First-principles data

tetragonal Sn2YMg (P4/mmm, no. 123)
functional: PBEsol
remark: without LO-TO splitting
ω_max(Γ): 211 cm^-1

monoclinic CaClI (C2/m, no. 12), P = 0.5 GPa
functional: rVV10
remark: without LO-TO splitting
ω_max(Γ): 241 cm^-1

trigonal Sr2TeCl2 (P-3m1, no. 164)
functional: r2SCAN
remark: without LO-TO splitting
ω_max(Γ): 182 cm^-1

monoclinic Al4W3Nb (Pm, no. 6)
functional: HSE06
remark: without LO-TO splitting
ω_max(Γ): 355 cm^-1